* Cu$_{4}$MgSn (C2/m, No. 12): DFT-PBEsol density of states within about 0.2 eV of the Fermi energy 0.256 states/eV per atom
* AgBi$_{2}$Cu$_{2}$La (P$\bar{3}$m1, No. 164): vdW-DF-C09 density of states within about 0.2 eV of the Fermi energy 0.112 states/eV per atom
* Pt4Au3Sn (I4/mmm): LDA (VWN) density of states within about 0.2 eV of the Fermi energy 0.383 states/eV per atom
* Co$_{2}$Ga$_{3}$Mn (P4/mmm, No. 123): DFT-r2SCAN density of states within about 0.2 eV of the Fermi energy 0.397 states/eV per atom, spin polarization near E$_{F}$ -22.99 %, modulus of rigidity (Hill average) 69.27 GPa, Young's modulus (Voigt–Reuss–Hill average) 180.2 GPa, elastic stiffness constant C$_{11}$ 234.0 GPa, elastic stiffness constant C$_{12}$ 108.3 GPa
* AgCu$_{3}$Zn$_{4}$ (P4/mmm, No. 123), -1.5% strain applied along the [001] axis: DFT-PBEsol density of states within about 0.2 eV of the Fermi energy 0.240 states/eV per atom
* BaO$_{6}$SrVZr (F$\bar{4}$3m, No. 216): DFT (LDA) density of states within about 0.2 eV of the Fermi energy 0.373 states/eV per atom, spin polarization near E$_{F}$ 64.30 %, highest spin moment of any atom 0.800 μ_B
* CdPd$_{8}$ (I4/mmm, No. 139): optB88-vdW density of states within about 0.2 eV of the Fermi energy 1.354 states/eV per atom
* Hf$_{3}$S$_{4}$SeTe (P3m1, No. 156): HSE06+D3(BJ) density of states within about 0.2 eV of the Fermi energy 0.155 states/eV per atom